DFT results

Q: What does PBE0-D3(BJ)//ωB97X-D3(BJ) give for the gas-phase dissociative ionization e⁻ + nBu → CH3CH2CH2CH + H⁺ + 2 e⁻ (parent molecule: butyl radical) (remark: not checked against measurements; a ground state's spin is unsure)?
A: The thermochemical threshold energy at 0 K is 18.12 eV.

Q: What does CCSD(T)//ωB97X-D3(BJ) give for the gas-phase ion-pair formation e⁻ + SiFI2 → SiI2⁺ + F⁻ + e⁻ (remark: not checked against measurements)?
A: The thermochemical threshold energy at 0 K is 10.02 eV.